Ti$_2$TaVSi$_4$ (Pmmm, No. 47) by PBEsol -> volume 14 Å^3/atom
TbAl$_4$ (Imma, No. 74) by MACE-MPA-0 (machine-learned potential) -> volume 19 Å^3/atom
Sn (P63/mmc) by LDA -> bulk modulus B$_0$ 46 GPa; vs measured: Sn (I41/amd): bulk modulus = 58.2 GPa (cast)
Ba$_2$BiTaO$_6$ (Pmm2, No. 25) by rev-vdW-DF2 -> formation energy per atom -2.6 eV per atom
Li$_7$NbO$_6$ (R3, No. 146), +3% (10-10) biaxial strain by PBE (remark: doubtful) -> effective mass of electrons 2.60 m_e
WTe$_2$ (tungsten telluride), two-dimensional structure, uniaxially strained in-plane by +1.6%, normal to a shortest lattice vector, remaining dimensions unchanged by CHGNet 0.3.0 (machine-learned potential) (remark: without LO-TO splitting) -> maximum zone-center phonon frequency (no LO-TO splitting) 180 cm⁻¹
LaNi$_2$Zn (P6$_3$/mmc, No. 194) by PBE -> a 5.290 Å, lattice constant c 16.49 Å, ρ 8.022 g/cm3, average nearest-neighbour interatomic distance 2.651 Å, minimum first-shell distance around Ni 2.527 Å, distance from Ni to its farthest first-shell neighbor 2.652 Å
ordered Hf$_{0.5}$Zr$_{0.25}$Ti$_{0.25}$O$_2$ (C222, No. 21), +0.5% (001) biaxial strain by PBEsol -> volume 13 Å^3/atom